Q: What does a model fitted to full electron-phonon transport (PBEsol, on bands fitted to HSE06's, with spin-orbit coupling) give for hexagonal GaTe (carriers: electrons)?
A: The peak directionally averaged thermoelectric power factor for electrons, predicted by a model fit to full matrix elements is 16 μW/(cm K²).

Q: What does a model fitted to full electron-phonon transport (PBEsol, on bands fitted to HSE06's) give for ordered In0.5Al1.5O3 (R3, rhombohedral) (carriers: electrons)?
A: The peak directionally averaged thermoelectric power factor for electrons, predicted by a model fit to full matrix elements is 5.3 μW/(cm K²).

Q: What does a model fitted to full electron-phonon transport (PBEsol, on bands fitted to HSE06's, with spin-orbit coupling) give for CuBe2BS4 (I-4, tetragonal) (carriers: electrons)?
A: The peak directionally averaged thermoelectric power factor for electrons, predicted by a model fit to full matrix elements is 21 μW/(cm K²).

Q: What does a model fitted to full electron-phonon transport (PBEsol, on bands fitted to HSE06's) give for ordered Hg0.25Zn0.75S (P-43m, cubic) (carriers: electrons)?
A: The peak directionally averaged thermoelectric power factor for electrons, predicted by a model fit to full matrix elements is 4.1 μW/(cm K²).